Formula	Symmetry	Functional	Result
trigonal CuGdBr	P-3m1	r2SCAN+rVV10	energy per unit area required to peel a layer from the bulk 13.8 meV/Å²; monolayer ionization potential 4.501 eV; net sheet magnetisation of a free-standing layer 0 μB per nm²; calculated band gap increase from bulk to freestanding monolayer 0.00 eV; vacuum-level shift from one side of a freestanding layer to the other 0.00 eV
tetragonal Zr3Te2	I4/mmm	optB86b-vdW	energy per unit area required to peel a layer from the bulk 31.2 meV/Å²; monolayer ionization potential 4.28 eV; net sheet magnetisation of a free-standing layer 0 μB per nm²; calculated band gap increase from bulk to freestanding monolayer 0.00 eV; vacuum-level shift from one side of a freestanding layer to the other 0.00 eV
monoclinic AsSe2	C2	r2SCAN+rVV10	energy per unit area required to peel a layer from the bulk 17.9 meV/Å²